Computed values

PBEsol gives Zn$_{3}$HgSe$_{4}$ [Cm, #8] an electron effective mass of 0.05 electron masses. r2SCAN gives KLiNb$_{2}$O$_{6}$ [R3, #146] an electron effective mass of 1.08 electron masses. r2SCAN predicts that an ultrathin sheet of ScSe$_{2}$ [P-1, #2] (layer count 1) has an electron effective mass of 0.91 electron masses. optB86b-vdW predicts that Ca2SnTe3 [P-3m1] has an electron effective mass of 0.22 electron masses. PBEsol gives K4LiAg3Se4 [I-42m] an electron effective mass of 0.16 electron masses. revTPSS gives AgCd$_{2}$BSe$_{4}$ [I-4, #82] an electron effective mass of 0.08 electron masses. LDA gives Ga$_{2}$TeS [P-3m1, #164] an electron effective mass of 0.15 electron masses. PBEsol predicts that GeSeTe [I2$_{1}$2$_{1}$2$_{1}$, #24] (remark: doubtful: the gap is so narrow that the bands may be inverted) has an electron effective mass of 0.28 electron masses. r2SCAN+D3(BJ)-ATM predicts that MgSi$_{2}$O$_{5}$ [Cmcm, #63] has an electron effective mass of 0.45 electron masses. LDA gives NbIrPb [F-43m, #216] an electron effective mass of 0.22 electron masses. GAM gives Pb$_{4}$CdS$_{2}$Se$_{3}$ [Cm, #8] (remark: doubtful) an electron effective mass of 0.17 electron masses. SCAN+rVV10 gives Tl$_{4}$InBr$_{5}$ [I4/m, #87] an electron effective mass of 0.33 electron masses. PBEsol gives Y4Cu3AgSe8 [P3m1] an electron effective mass of 0.69 electron masses. PBEsol gives Hf$_{3}$ZrPt$_{4}$Al$_{2}$Bi$_{2}$ [C2, #5] an electron effective mass of 0.64 electron masses. mBEEF predicts that K$_{2}$MgGeS$_{4}$ [I-42m, #121] has an electron effective mass of 0.86 electron masses. r2SCAN+D3(BJ) predicts that Bi$_{3}$SbP$_{4}$S$_{4}$ [P1, #1] has an electron effective mass of 0.24 electron masses. MS0 predicts that PbSbO$_{2}$I [Cmcm, #63] has an electron effective mass of 0.36 electron masses. LDA predicts that CaHgI2 [R-3m] has an electron effective mass of 0.94 electron masses. r2SCAN gives K4In4AsP3 [P1] (remark: doubtful) an electron effective mass of 0.23 electron masses. optB88-vdW gives Al$_{2}$SiTe [I-42d, #122] (remark: doubtful) an electron effective mass of 0.36 electron masses. r2SCAN gives Cs4Pb4I7Cl5 [Pm] an electron effective mass of 0.85 electron masses. r2SCAN+rVV10 predicts that HfZrS$_{2}$Se$_{2}$ [C2/m, #12] has an electron effective mass of 0.60 electron masses. r2SCAN predicts that Ga$_{2}$BN$_{2}$P [Imm2, #44] (remark: doubtful) has an electron effective mass of 0.35 electron masses. LDA gives Mg2Cd4S4TeSe [Cm] an electron effective mass of 0.13 electron masses.